Calculated properties

r2SCAN+rVV10 run on perovskite polymorph of KNbO3, coherently strained (110) film, biaxial ε∥ = 0%, R3m symmetry (remark: not checked against measurements; one mode may be slightly unstable) finished: strain energy referenced to the fully relaxed, stress-free cell = -0.4 meV per formula unit, mean in-plane stress (positive for tension) = 0.2 GPa
DFT (PBEsol) run on perovskite polymorph of LaLuO3, coherently strained (110) film, biaxial ε∥ = 0%, P-1 symmetry (remark: not checked against measurements) finished: strain energy referenced to the fully relaxed, stress-free cell = 7.9 meV per formula unit, mean in-plane stress (positive for tension) = -0.1 GPa